Rb2Na3(N3)5 [P-1]
functional: DFT (PBEsol)
formation energy: -0.16 eV per atom

CsRbSr2Br6 [Immm]
functional: DFT (r2SCAN)
density: 3.59 g cm⁻³
energy relative to competing phases: 14 meV atom⁻¹
cohesion energy: 3.57 eV per atom

Mn2F5 [P-1]
functional: r2SCAN+U+rVV10
bipolar splitting: 0.00 eV

Rb2VO2(AsO4) [P21]
functional: DFT (r2SCAN)
bulk modulus: 17 GPa

HfO6Sr2Ti [#14]
functional: DFT (r2SCAN)
total magnetic moment per atom: 0.00 μ_B/atom

AmBa2CrO6 [#225]
functional: r2SCAN+U
total magnetic moment per atom: 0.10 μ_B/atom

DyCuGe2 [Cmcm]
functional: DFT (r2SCAN)
energy released on O2 uptake: 10.24 eV per molecule
O2 uptake by weight in the first reaction step: 1.6 %

BiLaO3 [#161]
functional: hybrid DFT (HSE06)
theoretical minimum direct band gap: 4.63 eV
bandgap calculated with spin–orbit coupling (SOC): 4.20 eV
density: 7.36 g cm⁻³
energy relative to competing phases: 89 meV atom⁻¹

Ba3In2O6 [#139]
functional: DFT (r2SCAN)
total magnetic moment per atom: 0.00 μ_B/atom

CGd2O5 [#63]
functional: DFT (r2SCAN)
max. atomic moment: 6.87 μ_B
saturation magnetization: 0.00 T
min(E_non-FM) − EFM: -3 meV per magnetic atom

BaMo6S8 [#148]
functional: DFT (r2SCAN)
total magnetic moment per atom: 0.13 μ_B/atom

La2Ni2O5 [#55]
functional: r2SCAN+U
theoretical minimum direct band gap: 2.22 eV

BaAgO2Br [Fmmm]
functional: r2SCAN+rVV10
shear modulus μ: 19.2 GPa
elastic modulus: 51 GPa

CuF4Ni [#65]
functional: r2SCAN+U
max. atomic moment: 1.73 μ_B
saturation magnetization: 0.00 T
min(E_non-FM) − EFM: -20 meV per magnetic atom

Br3PdTl [#63], transition: Néel
functional: r2SCAN linear response, mean field
mean-field Néel temperature T_N from linear-response theory: 421 K

Br3RbSn [#63]
functional: r2SCAN+rVV10
formation energy: -1.31 eV per atom